Calculated properties

Formula	Symmetry	System	Theory	Result
ZnSiCl<sub>6</sub>	#148	-	PBE	atomic volume 21.5 Å³/atom
Fe<sub>2</sub>CuNi	#156	-	PBE	D(E) averaged from about 0.2 eV below to about 0.2 eV above E<sub>F</sub> 0.838 states/eV per atom; Fermi velocity averaged over the Fermi surface 3.176 10⁵ m/s; spin polarisation in the vicinity of the Fermi level -54.81 %; largest local magnetic moment (spin contribution) 2.539 μB; directionally averaged bare plasma frequency 5.489 eV; Drude plasma frequency for light polarized in the basal plane 5.809 eV
KLiBi2O6	R3	on the lattice of KLiNb2O6	PBEsol	average nearest-neighbour interatomic distance 2.097 Å; average distance from the Bi site to the atoms in its nearest-neighbour shell 2.079 Å
MgCdZnO<sub>3</sub>	#8	strained +3% in shear between [010] and [001]	HSE03	theoretical minimum vertical band gap 2.185 eV
CsCdCrF<sub>6</sub>	#74	-	PBE+U	net magnetization 0.00 μB per atom
Co<sub>3</sub>NiSi<sub>8</sub>	#12	+0.5% equibiaxial strain in (001)	PBEsol	longest Ni–neighbour distance in the first coordination sphere 2.336 Å; strain perpendicular to the (001) plane -0.512 %
cubic niobium nitride	-	-	PBEsol	D(E) averaged from about 0.2 eV below to about 0.2 eV above E<sub>F</sub> 0.475 states/eV per atom; Fermi velocity averaged over the Fermi surface 8.622 10⁵ m/s
Cu<sub>6</sub>Sb<sub>3</sub>As	#166	-	HSEsol	theoretical band-gap energy 0.00 eV